Calculated properties

According to rev-vdW-DF2, Cu in place of one Si atom in the top plane of the Mo/Si-terminated tetragonal MoSi2(110) surface has a height h of Cu above the top atoms of the bare surface of 0.20 angstrom, a shift of Cu from its lattice site of 0.20 angstrom, a d_min(Cu–Si) of 2.54 angstrom, a d_min(Cu–Mo) of 2.70 angstrom, a Bader charge on Cu of -0.07 e and a max. host atom displacement of 0.08 angstrom.